DFT results

V_Ga–H complex near the a-Al2O3/a-InGaZnO4 interface, z = 2.2 Å into amorphous InGaZnO4, with z = 0 at interface 1 / HSE06 hybrid DFT (remark: one site in one model; a metastable level; the glass itself may hold the carrier; the passivant doesn't stay bonded at the defect; includes a wider rearrangement of the stack; an unsure charge correction; its depth differs with its charge; this method missed its lab check) / thermodynamic charge-state transition energy (+4/+3) measured from the valence band top of amorphous InGaZnO4 1.97 eV / thermodynamic charge-state transition energy (0/-1) measured from the valence band top of amorphous InGaZnO4 2.28 eV
an O vacancy with added N near the interface of amorphous SiO2 on amorphous InGaZnO4 (model 2), 1.8 Å into the amorphous SiO2 from interface 2 / TASK (remark: one site in one model; the same calculation in HSE06 missed its lab check) / thermodynamic charge-state transition energy (+2/+1) measured from the valence band top of amorphous InGaZnO4 0.29 eV / thermodynamic charge-state transition energy (+1/0) measured from the valence band top of amorphous InGaZnO4 0.62 eV / thermodynamic charge-state transition energy (0/-1) measured from the valence band top of amorphous InGaZnO4 0.92 eV